First-principles data

optB88-vdW//PBE0-D3(BJ) run on the gas-phase reaction WOI3 → WOI2 + I (remark: not checked against measurements) finished: reaction enthalpy Δ_rH at T = 298 K = 258.8 kJ mol⁻¹
PBE0-D3(BJ)//ωB97X-D3(BJ) run on the gas-phase ligand exchange NbBr5 + BH3 → NbHBr4 + BH2Br (remark: not checked against measurements) finished: enthalpy change of the reaction at 298 K = 5.3 kJ mol⁻¹